First-principles data

compound & space group & system & functional & volume [Å³/atom] \\
\hline
AgRu$_{2}$V$_{3}$O$_{12}$ (silver ruthenium vanadium oxide) & P$\bar{1}$, #2 & - & r2SCAN+U & 13.3 \\
Ti2In & P63/mmc & no spin & r²SCAN & 18.4 \\
Al1 Cd1 S1 Sb1 & R3m, #160 & - & r2SCAN+rVV10 & 27.0 \\
Zn2Ni3O8 & C2/m & - & r2SCAN+U & 9.7 \\
Ge1 N4 Si1 Zn2 & P2$_{1}$, #4 & - & HSE & 10.8 \\
Th$_{3}$UN$_{6}$ (thorium uranium nitride) & R$\bar{3}$, #148 & - & r²SCAN & 17.2 \\
Sn$_{3}$WO$_{6}$ (tin tungsten oxide) & P6$_{3}$, #173 & - & r2SCAN+rVV10 & 17.2 \\
intermetallic Na$_{7}$Cd$_{5}$ & C2/m, #12 & - & r2SCAN+rVV10 & 26.8 \\